First-principles data

[optB88-vdW//rev-vdW-DF2] the reaction CCC* → C2* + C* on Al/Sc-terminated Al3Sc(111) (remark: not checked against measurements; an adsorbed atom has sunk below the surface; the surface itself rearranges): surface reaction energy ΔE, each adsorbate in its own cell = -0.55 eV
[optB88-vdW//rev-vdW-DF2] the reaction MoO(C2H4)Cl2* → MoOCl2* + C2H4* on Mo(110) (remark: this method puts whole depositions too far uphill): surface reaction energy ΔE, each adsorbate in its own cell = -0.16 eV
[RPBE//rev-vdW-DF2] the reaction Ir(C2H4)2(Cp)* → Ir(cyclo[CCHCHCHCH])(C2H4)2* + H* on Al/Ir-terminated IrAl(110) (remark: this method puts whole depositions too far uphill): surface reaction energy ΔE, each adsorbate in its own cell = -0.82 eV
[rev-vdW-DF2//r²SCAN+rVV10] amorphous Al2O3 with 7.2×10¹⁴ OH/cm², reaction O-H* + SiMe(NMe2)3 → O-SiMe(NMe2)2* + HNMe2 (SiMe(NMe2)3 = tris(dimethylamino)(methyl)silane), 1.11 nm² cell (remark: not checked against measurements; one patch of a glass that a learned potential made; the gaseous product is hardly bound there; the slab has a lower form): ΔEr for forming the adsorbed products from the non-interacting reactants = -0.32 eV
[optB88-vdW//rev-vdW-DF2] Hf(CH3NCH2)* → Hf* + CH3NCH2* on the Hf/N-terminated HfN(100) surface (remark: this method puts whole depositions too far uphill; the program warned about an electronic state): surface reaction energy ΔE, each adsorbate in its own cell = 1.09 eV
[rev-vdW-DF2//r²SCAN+rVV10] clean TiN (100) facet, reaction HfI4 → HfI3* + I*, 1.16 nm² cell (remark: not checked against measurements): ΔEr for forming the adsorbed products from the non-interacting reactants = -2.40 eV
[RPBE//rev-vdW-DF2] MoO2I* → MoO2* + I* on the Si-terminated tetragonal MoSi2(112) surface (remark: this method puts whole depositions too far uphill; the surface itself rearranges): surface reaction energy ΔE, each adsorbate in its own cell = -0.26 eV
[RPBE//rev-vdW-DF2] reaction H2* + Cl* → HCl* + H* on Rh(111) precovered with 7.0 Cl per nm², 1.01 nm² cell (remark: not checked against measurements): surface reaction energy ΔE, each adsorbate in its own cell = -0.45 eV
[RPBE//r²SCAN+rVV10] clean Si(001)-2×1 at an in-plane strain of +1.5%, reaction As (adatom) + Si (top layer) → As (top layer) + Si (adatom) (an adatom's exchange into the top layer), 2.44 nm² cell (remark: not checked against measurements; a bare dimer is flat rather than buckled in some state; on this stretched face a flat dimer may be lower): net energy change on reaction, ΔE = -0.28 eV
[r²SCAN+rVV10//rev-vdW-DF2] CH3* → CH2* + H* on the Si-terminated tetragonal WSi2(112) surface (remark: not checked against measurements; the surface itself rearranges): surface reaction energy ΔE, each adsorbate in its own cell = 0.34 eV
[RPBE//rev-vdW-DF2] Co(c-C(CHCH3)CHCHCHCH)* → Co* + c-C(CHCH3)CHCHCHCH* on Co(0001) (remark: this method puts whole depositions too far uphill): surface reaction energy ΔE, each adsorbate in its own cell = -0.04 eV
[r²SCAN+rVV10] methylated amorphous SiO2 (a model of SiOCH), with 2.8 Si-CH3 and 1.4 OH per nm², reaction O-H* + Mo(cht)(CO)3 → O-Mo(CO)3(cht·H)* (Mo(cht)(CO)3 = tricarbonyl(cycloheptatriene)molybdenum), 1.45 nm² cell (remark: not checked against measurements; a structure isn't fully relaxed; one patch of a glass that a learned potential made; the slab may have a lower form): ΔEr for forming the adsorbed products from the non-interacting reactants = -0.65 eV
[r²SCAN+rVV10] bare TiSi2 (C54) (001), reaction Ru(chd)(CO)3 → Ru(CO)3* + chd* (with further changes of bonds; Ru(chd)(CO)3 = tricarbonyl(1,3-cyclohexadiene)ruthenium), 1.57 nm² cell (remark: not checked against measurements; other bonds change too; the slab has a lower form): ΔEr for forming the adsorbed products from the non-interacting reactants = -2.71 eV
[RPBE//rev-vdW-DF2] formation of Al(N(CH3)2)3Br* and TiBr3* from Al(N(CH3)2)3* and TiBr4* on the Al termination of Al3Ti(110) (remark: this method puts whole depositions too far uphill; the program warned about an electronic state): surface reaction energy ΔE, each adsorbate in its own cell = 0.51 eV
[r²SCAN+rVV10//rev-vdW-DF2] the reaction MoOBr4* → MoBr4* + O* on Si-terminated Mo3Si(110) (remark: this method puts whole depositions too far uphill): surface reaction energy ΔE, each adsorbate in its own cell = -0.19 eV
[r²SCAN+rVV10//rev-vdW-DF2] H-transfer step from adsorbed CH3C(C)C(C)CHCHCC to the Ru(0001) surface, CH3C(C)C(C)CHCHCC* → CH2C(C)C(C)CHCHCC* + H* (remark: not checked against measurements): surface reaction energy ΔE, each adsorbate in its own cell = -0.25 eV